Computed values

Crystal  Case  Theory  Remark  Result
gas-phase reaction ZnH(SH) → Zn + H2S  -  CCSD(T)//PBE0-D3(BJ)  not checked against measurements  HTS − H_reactants at 298 K, single step 266.9 kJ mol⁻¹
gas-phase oxidative addition Mo(CH2CHCH2)Cp(CO) + CH3CH2I → Mo(CH2CHCH2)(C2H5)CpI(CO)  -  PBE0-D3(BJ)//ωB97X-D3(BJ)  the same calculation in ωB97M-V missed its lab check on activation energies; backside and radical paths weren't searched  activation enthalpy at 298 K relative to the separated reactants on the singlet surface 47.9 kJ mol⁻¹
gas-phase reaction Al(CH3CH(CH3)O)Cl2 → AlHCl2 + CH3C(CH3)O  -  r2SCAN-D4//PBE0-D3(BJ)  the same calculation in ωB97M-V missed its lab check on main-group barriers; the saddle lies below the separated products  transition-state enthalpy relative to reactants at 298 K, one step 103.4 kJ mol⁻¹
the gas-phase oxidative addition Rh(Me-amd)(CO) + H2O → RhH(Me-amd)(OH)(CO)  Me-amd: N,N'-dimethylacetamidinate  ωB97M-V//ωB97X-D3(BJ)  this method missed its lab check on activation energies  activation enthalpy at 298 K relative to the separated reactants on the singlet surface 21.7 kJ mol⁻¹
the gas-phase reaction GeBr4 + H2O → GeBr3(OH) + HBr  -  r2SCAN-D4//PBE0-D3(BJ)  not checked against measurements; the barrier from the reactants' complex may be much higher  one-step activation enthalpy at 298 K relative to the separated reactants 83.1 kJ mol⁻¹
the gas-phase reaction Al(CH3CH(CH2)CH3)2(hfac) → AlH(CH3CH(CH2)CH3)(hfac) + CH3C(CH2)CH3  hfac: hexafluoroacetylacetonate  optB88-vdW//PBE0-D3(BJ)  the same calculation in ωB97M-V missed its lab check on main-group barriers  transition-state enthalpy relative to reactants at 298 K, one step 162.2 kJ mol⁻¹
protonolysis reaction HfCl4(g) + HCOOH(g) → Hf(HCOO)Cl3(g) + HCl(g)  -  r2SCAN-D4//ωB97X-D3(BJ)  the same calculation in ωB97M-V missed its lab check on activation energies  activation enthalpy at 298 K relative to the separated reactants on the singlet surface 3.4 kJ mol⁻¹
gas-phase reaction InMe2(NEt2) → InHMe2 + EtN=CHMe  -  r2SCAN-D4//PBE0-D3(BJ)  not checked against measurements  HTS − H_reactants at 298 K, single step 106.3 kJ mol⁻¹